Simulation summary

Q: What does r²SCAN give for TaVNi14 (P4/mmm)?
A: The magnetisation is 0.31 T and the spin polarisation at Fermi level is -81 %.

Q: What does r2SCAN+rVV10 give for Y8ZnGe3Te4 (R-3m)?
A: The quadrupole coupling size (Ge) is 13.0 MHz and the highest NQR line (Ge) is 2.05 MHz.

Task: estimate the r²SCAN result for Rh14CuZn (P4/mmm).
Answer: width of hyperbolic range 0.00 eV and mean interband ε2 from 800 to 2500 nm 112

Task: estimate the r²SCAN result for Tl2ZnSnF6 (R-3).
Answer: electron mass (in the ab plane) 0.99 m_e and electron mass (along c) 0.54 m_e